DFT results

| crystal | symmetry | system | method | remark | result |
|---|---|---|---|---|---|
| CdMnO2 | R-3m, #166 | (0001) plane strained biaxially by -1.2% | PBEsol | - | mean Fermi speed 2.363 10⁵ m/s; largest local magnetic moment (spin contribution) 4.326 μ_B |
| TaNbAsP | P3m1, #156 | under +2.4% shear between [11-20] and [0001] | PBE | doubtful | mean Fermi speed 2.902 10⁵ m/s |
| Ce2TeS | P4/mmm, #123 | - | RPBE+D3 | - | mean Fermi speed 0.992 10⁵ m/s; largest local magnetic moment (spin contribution) 0.748 μ_B |
| ScNbMnCo | P4mm, #99 | - | PBEsol | - | mean Fermi speed 2.870 10⁵ m/s |
| CoAgCu | Imm2, #44 | at a pressure of 6 GPa | PBEsol | - | mean Fermi speed 2.289 10⁵ m/s; degree of spin polarisation around E_F -75.94 %; largest local magnetic moment (spin contribution) 1.531 μ_B |
| PtSTe | R3m, #160 | - | r2SCAN+rVV10 | - | mean Fermi speed 3.948 10⁵ m/s |
| FePtGa2 | P4/mmm | - | PBE | - | mean Fermi speed 4.984 10⁵ m/s |
| Cu2AlSn | P-6m2 | on the lattice of Au2AlSn | LDA | - | mean Fermi speed 10.43 10⁵ m/s |